CF₄/Ge(100)-p(2×2), clean surface with buckled dimers, molecular adsorption, coverage 0.78 nm⁻² / HSE06-D3//r²SCAN+rVV10 (remark: the same calculation in r2SCAN+rVV10 missed its lab check) / adsorption energy (negative if bound): -0.17 eV
C₂H₂ adsorbed at the Si-terminated (011) face of MnP-structured RhSi, with axes b < a < c / rev-vdW-DF2 (remark: this method missed its lab check) / adsorption energy (negative if bound): -2.19 eV / formation energy (against CH4(g) and H2(g)): 2.31 eV
N₂O adsorbed on θ-TaN(0001) terminated by a complete layer of NH at the sites of the next N, molecular adsorption, coverage 1.12 nm⁻² / vdW-DF2 (remark: not checked against measurements; an idealized termination; at best metastable, as a reacted form is lower in r2SCAN+rVV10) / adsorption energy (negative if bound): -0.19 eV
CH3OH adsorbed on Rh(211) / r²SCAN+rVV10//rev-vdW-DF2 (remark: the same calculation in rev-vdW-DF2 missed its lab check; the slab's lower magnetic state isn't used) / adsorption energy (negative if bound): -0.98 eV / formation energy (against CH4(g), H2O(g) and H2(g)): 0.30 eV
atomic N adsorbed on hydroxylated α-Al2O3(0001), with 15.3 bridging OH per nm², θ = 0.73 nm⁻² / rev-vdW-DF2//r²SCAN+rVV10 (remark: not checked against measurements; at best metastable, as a reacted form is lower in r2SCAN+rVV10) / adsorption energy (negative if bound): -0.12 eV / adsorption energy (against half a free N2 molecule): 5.04 eV
butanal adsorbed on Si(100)-(2×1), with one Cl on each dimer atom, molecular adsorption, coverage 0.85 nm⁻² / HSE06-D3//r²SCAN+rVV10 (remark: not checked against measurements; at best metastable, as a reacted form is lower in r2SCAN+rVV10) / adsorption energy (negative if bound): -0.31 eV
CO2 adsorbed on hydroxylated bixbyite Y2O3(111), with 3.1 bridging OH per nm², coverage 0.52 per nm², intact / rev-vdW-DF2//r²SCAN+rVV10 (remark: not checked against measurements) / adsorption energy (negative if bound): -1.47 eV
SiClI₃/δ-Ni₂Si(100) (Ni-terminated, axes b < a < c) / optB88-vdW//rev-vdW-DF2 (remark: the same calculation in rev-vdW-DF2 missed its lab check; some starts fell apart, so it may be short-lived) / adsorption energy (negative if bound): -1.93 eV / formation energy (against HCl(g), SiH4(g), HI(g) and H2(g)): -4.77 eV